| crystal | symmetry | system | method | mean outward shift of the defect site's first shell of neighbours [Å] | largest shift of a host atom [Å] |
|---|---|---|---|---|---|
| β-trisilicon tetranitride | - | Va_N⁰ center (site 2 of 2), supercell size: 28 atoms | GGA-PBE | -0.099 | 0.201 |
| ordered Ba₀.₅Sr₀.₅GeO₃ | P4/mmm, #123 | Ge_Sr⁰ center, supercell size: 40 atoms | GGA-PBEsol | 0.012 | 0.116 |
| Cr1 Li1 S2 | C2/m, #12 | Va_Cr⁰ center, supercell size: 32 atoms | GGA-PBEsol | 0.026 | 0.194 |
| ordered Si₀.₅Ge₀.₅ | P3m1, #156 | Va_Si⁰ center, supercell size: 36 atoms | GGA-PBE | -0.164 | 0.257 |
| ordered W₀.₅Mo₀.₅PCl | P3m1, #156 | Va_P⁰ center (next to 3 W), supercell size: 24 atoms | PBE+D3(BJ) | -0.016 | 0.044 |
| ordered Sn₀.₂₅Ge₀.₅Si₀.₂₅O₂ | Cmm2, #35 | Sn_Ge⁰ center (site 2 of 2), supercell size: 24 atoms | GGA-PBEsol | 0.104 | 0.126 |
| zinc-blende GaAs | F-43m | neutral Ga vacancy, 32-atom cell | GGA-PBEsol | -0.292 | 0.292 |
| ordered Sn₀.₅Si₀.₅O₂ | P4̄2₁m, #113 | Sn_Si⁰ center, supercell size: 24 atoms | GGA-PBEsol | 0.173 | 0.220 |
| pyrite-type platinum dibismuthide | - | Va_Bi⁰ center, supercell size: 24 atoms | GGA-PBEsol | -0.067 | 0.400 |
| ordered In₀.₂₅Ga₀.₂₅Al₀.₅N | P4̄2m, #111 | Al_In⁰ center, supercell size: 32 atoms | GGA-PBEsol | -0.193 | 0.193 |
| bismuth selenide bromide (BiSeBr) | Pnma, #62 | Va_Bi⁰ center, supercell size: 24 atoms | PBE+D3(BJ) | -0.348 | 1.898 |
| Zn2Sn3O8 | P63mc | neutral O vacancy (next to 3 Sn), 26-atom cell | GGA-PBEsol | -0.048 | 0.075 |
| Al5 Co4 Ti3 | Pm, #6 | Va_Al⁰ center (site 2 of 5), supercell size: 24 atoms | GGA-PBEsol | -0.025 | 0.536 |
| SiGe5N8 | Pm | neutral Ge vacancy (site 1 of 5), 28-atom cell | GGA-PBEsol | 0.010 | 0.216 |
| Si4 Sn3 | Cm, #8 | Va_Si⁰ center (site 8 of 8), supercell size: 42 atoms | r2SCAN meta-GGA | -0.463 | 2.077 |
| ordered Cs₀.₅Rb₀.₅H | R3̄m, #166 | Rb_Cs⁰ center, supercell size: 28 atoms | GGA-PBE | -0.091 | 0.092 |
| Bi1 Sb1 Te3 | R3m, #160 | Va_Sb⁰ center, supercell size: 35 atoms | PBE+D3(BJ) | -0.045 | 0.131 |
| Si3Ge3N8 | Pm | neutral N vacancy (site 7 of 8), 28-atom cell | GGA-PBE | 0.139 | 0.815 |
| Mo1 N2 Ta1 | P3, #143 | Va_Mo⁰ center (site 2 of 3), supercell size: 36 atoms | r2SCAN meta-GGA | 0.070 | 0.116 |
| ordered Ga₀.₅Al₀.₅P₀.₅Sb₀.₅ | R3m, #160 | Va_P⁰ center, supercell size: 28 atoms | GGA-PBE | -0.529 | 2.059 |
| Co6 Ta1 W1 | P6̄m2, #187 | Ta_Co⁰ center (site 2 of 2), supercell size: 24 atoms | GGA-PBEsol | 0.060 | 0.185 |
| Al5 Cu1 S8 | F4̄3m, #216 | Va_S⁰ center (next to 3 Al and 1 Cu), supercell size: 28 atoms | GGA-PBE | -0.115 | 0.603 |
| B2 TaW | - | Va_Ta⁰ center, supercell size: 32 atoms | GGA-PBE | -0.065 | 0.065 |
| PdNiGe | P4/nmm | neutral Ge vacancy, 24-atom cell | GGA-PBEsol | -0.055 | 0.066 |